Q: What does optB88-vdW//rev-vdW-DF2 give for *CH3CCH → *CH3CC + *H on Al3Ti(110) (Al-terminated) (remark: not checked against measurements)?
A: The ΔE of reaction with adsorbates at infinite separation is 0.53 eV.

Q: What does RPBE//r2SCAN+rVV10 give for the reaction OH* + MeSO3H → O3SMe* + H2O (surface group's replacement) on hydroxylated monoclinic-phase ZrO2 (-111), bridging OH site density 4.5 per nm² (1.33 nm² cell) (remark: not checked against measurements; the product isn't quite the equation's)?
A: The E_rxn (separated products vs. separated reactants) is -0.93 eV, the energy of reaction from isolated reactants to adsorbed products, before any product desorbs is -0.85 eV and the ΔE_des of the gaseous product is -0.08 eV.